In2ZnBa4 (I4/mmm), substitutional Ga impurity at the Zn site, substitution level 1/4
functional: HSE
mean density of states in a window of roughly ±0.4 eV centred on EF: 0.777 states/eV per atom

Hf3VCN3 (Amm2)
functional: r²SCAN
mean density of states in a window of roughly ±0.4 eV centred on EF: 0.258 states/eV per atom
spin polarisation in the vicinity of the Fermi level: 13.19 %
highest spin moment of any atom: 1.589 μB

NiCo4Si5 (P4/m)
functional: r²SCAN
remark: doubtful: the cell may not be fully relaxed
mean density of states in a window of roughly ±0.4 eV centred on EF: 0.465 states/eV per atom
spin polarisation in the vicinity of the Fermi level: -23.51 %
highest spin moment of any atom: 0.479 μB

RuB (P-6m2), substitutional Sb impurity at the Ru site, substitution level 1/18
functional: HISS
mean density of states in a window of roughly ±0.4 eV centred on EF: 0.189 states/eV per atom